DFT results

formula  space group  system  functional  result
wurtzite gallium nitride  P63mc  platinum at an interstitial site (Pt(i)), charge +4, atom: Ga with 4 N at 1.82 to 2.19 Å, 1 Pt at 2.45 Å and 1 Ga at 2.61 Å, 2.5 Å from the defect  DFT (r2SCAN)  net Bader charge on Ga in the ground state 1.59 e; Ga Bader charge variation ΔQ with respect to the perfect lattice -0.02 e
zinc blende gallium phosphide  F-43m  sulfur-on-phosphorus substitution complexed with a nitrogen-on-phosphorus substitution (S(P)–N(P)), charge state +1  DFT (r2SCAN)  Bader atomic charge at a single Ga site (distance to defect centre: 1.3 Å) 1.04 e; average partial charge from Bader analysis of 2 gallium atoms 2.8 Å away from the defect center 0.97 e; average partial charge from Bader analysis of 2 gallium atoms 3.1 Å away from the defect center 0.86 e; average partial charge from Bader analysis of 2 phosphorus atoms 3.2 Å away from the defect center -0.80 e; average partial charge from Bader analysis of 2 phosphorus atoms 3.3 Å away from the defect center -0.80 e; Bader atomic charge at a single Ga site (distance to defect centre: 3.8 Å) 0.96 e